First-principles data

Crystal; Method; Remark; Result
amorphous In0.85Sn0.08Al0.07O1.54; r2SCAN+rVV10; a learned potential made the glass; "mass per unit volume 6.704 g cm⁻³; Young's modulus 115 GPa; avg. CN of cations 5.63; bond length averaged over all bonds 2.138 Å; energy of formation from the elements -1.88 eV/atom"
amorphous Ga0.23Ge0.12Se0.65; r2SCAN+rVV10; a learned potential made the glass; "mass per unit volume 4.453 g cm⁻³; Young's modulus 23.3 GPa; bond length averaged over all bonds 2.411 Å; energy of formation from the elements -0.403 eV/atom"
amorphous Al0.4Hf0.36Nb0.24O1.92; r2SCAN+rVV10; a learned potential made the glass; "mass per unit volume 6.035 g cm⁻³; Young's modulus 132 GPa; avg. CN of cations 5.57; bond length averaged over all bonds 1.977 Å; energy of formation from the elements -3.30 eV/atom"
amorphous Zn0.52Ga0.48O1.24; r2SCAN+rVV10; a learned potential made the glass; "mass per unit volume 5.257 g cm⁻³; Young's modulus 92.8 GPa; avg. CN of cations 4.28; bond length averaged over all bonds 1.928 Å; energy of formation from the elements -1.79 eV/atom"
amorphous In56Ga29Zn10W5 oxide; r2SCAN+rVV10; a learned potential made the glass; "mass per unit volume 6.391 g cm⁻³; Young's modulus 105 GPa; avg. CN of cations 5.18; bond length averaged over all bonds 2.059 Å; energy of formation from the elements -1.86 eV/atom"
amorphous Ge0.34Te0.66; a learned potential; -; "density (d) 5.308 g cm⁻³; atomic density 29.35 atoms/nm³; ⟨CN⟩ 2.797"
amorphous silicon calcium oxynitride (Ca/(Si+Ca) = 0.32, N/(N+O) = 0.6); r2SCAN+rVV10; a learned potential made the glass; "mass per unit volume 2.939 g cm⁻³; Young's modulus 134 GPa; avg. CN of cations 4.69; bond length averaged over all bonds 2.028 Å; energy of formation from the elements -1.98 eV/atom"
amorphous Zr0.57Ir0.26Ta0.17; r²SCAN; a learned potential made the glass; "mass per unit volume 10.97 g cm⁻³; CN_avg 12.4; bond length averaged over all bonds 3.063 Å; energy of formation from the elements -0.415 eV/atom"
amorphous Hf0.5Si0.4Nb0.1O2.05; r2SCAN+rVV10; a learned potential made the glass; "mass per unit volume 5.851 g cm⁻³; Young's modulus 104 GPa; avg. CN of cations 5.28; bond length averaged over all bonds 1.938 Å; energy of formation from the elements -3.28 eV/atom"
amorphous Hf0.54Ti0.35Ta0.11O2.06; r2SCAN+rVV10; a learned potential made the glass; "mass per unit volume 7.571 g cm⁻³; Young's modulus 135 GPa; avg. CN of cations 6.12; bond length averaged over all bonds 2.042 Å; energy of formation from the elements -3.49 eV/atom"
amorphous In0.5Zn0.3Sn0.2Ox; r2SCAN+rVV10; a learned potential made the glass; "mass per unit volume 6.436 g cm⁻³; Young's modulus 105 GPa; avg. CN of cations 5.20; bond length averaged over all bonds 2.092 Å; energy of formation from the elements -1.71 eV/atom"
amorphous Nb61Zr39 oxide; r2SCAN+rVV10; a learned potential made the glass; "mass per unit volume 4.832 g cm⁻³; Young's modulus 92.4 GPa; avg. CN of cations 5.98; bond length averaged over all bonds 2.039 Å; energy of formation from the elements -3.14 eV/atom"
amorphous Hf0.73Sc0.18Si0.09O1.91; r2SCAN+rVV10; a learned potential made the glass; "mass per unit volume 8.002 g cm⁻³; Young's modulus 135 GPa; avg. CN of cations 6.09; bond length averaged over all bonds 2.079 Å; energy of formation from the elements -3.67 eV/atom"
amorphous Ge0.14Te0.62S0.24; r2SCAN+rVV10; a learned potential made the glass; "mass per unit volume 4.881 g cm⁻³; Young's modulus 20.2 GPa; CN_avg 2.38; bond length averaged over all bonds 2.575 Å; energy of formation from the elements -0.0239 eV/atom"
amorphous Ti0.39Hf0.31Si0.3O2; r2SCAN+rVV10; a learned potential made the glass; "mass per unit volume 5.072 g cm⁻³; Young's modulus 102 GPa; avg. CN of cations 5.25; bond length averaged over all bonds 1.921 Å; energy of formation from the elements -3.30 eV/atom"
amorphous Si0.73P0.16B0.11O2.02; r2SCAN+rVV10; a learned potential made the glass; "mass per unit volume 2.254 g cm⁻³; Young's modulus 56.7 GPa; avg. CN of cations 3.91; bond length averaged over all bonds 1.588 Å; energy of formation from the elements -2.79 eV/atom"
amorphous La/Ti-doped SiO₂ (12 cation % La and 5 cation % Ti); r2SCAN+rVV10; a learned potential made the glass; "mass per unit volume 2.871 g cm⁻³; Young's modulus 66.3 GPa; avg. CN of cations 4.27; bond length averaged over all bonds 1.778 Å; energy of formation from the elements -3.08 eV/atom"
amorphous Nb0.45Hf0.44Ta0.11O2.28; r2SCAN+rVV10; a learned potential made the glass; "mass per unit volume 6.882 g cm⁻³; Young's modulus 104 GPa; avg. CN of cations 6.10; bond length averaged over all bonds 2.046 Å; energy of formation from the elements -3.23 eV/atom"
amorphous Zr46Zn30Hf14Ta10 oxide; r2SCAN+rVV10; a learned potential made the glass; "mass per unit volume 6.498 g cm⁻³; Young's modulus 123 GPa; avg. CN of cations 5.82; bond length averaged over all bonds 2.079 Å; energy of formation from the elements -3.13 eV/atom"
amorphous Fe0.55Zr0.11B0.34; r²SCAN; a learned potential made the glass; "mass per unit volume 6.905 g cm⁻³; CN_avg 11.5; bond length averaged over all bonds 2.465 Å; energy of formation from the elements -0.119 eV/atom"
amorphous B0.37Si0.27Ba0.18P0.18O1.72; r2SCAN+rVV10; a learned potential made the glass; "mass per unit volume 3.002 g cm⁻³; Young's modulus 46.4 GPa; avg. CN of cations 4.47; bond length averaged over all bonds 1.949 Å; energy of formation from the elements -2.79 eV/atom"
amorphous In0.53Zn0.37W0.1O1.47; r2SCAN+rVV10; a learned potential made the glass; "mass per unit volume 6.620 g cm⁻³; Young's modulus 103 GPa; avg. CN of cations 5.11; bond length averaged over all bonds 2.078 Å; energy of formation from the elements -1.79 eV/atom"
amorphous Zr0.59Hf0.34Ba0.07O1.93; r2SCAN+rVV10; a learned potential made the glass; "mass per unit volume 6.733 g cm⁻³; Young's modulus 127 GPa; avg. CN of cations 6.53; bond length averaged over all bonds 2.190 Å; energy of formation from the elements -3.66 eV/atom"
amorphous silicon boron oxynitride (B/(Si+B) = 0.22, N/(N+O) = 0.45); r2SCAN+rVV10; a learned potential made the glass; "mass per unit volume 2.519 g cm⁻³; Young's modulus 123 GPa; avg. CN of cations 3.74; bond length averaged over all bonds 1.638 Å; energy of formation from the elements -1.93 eV/atom"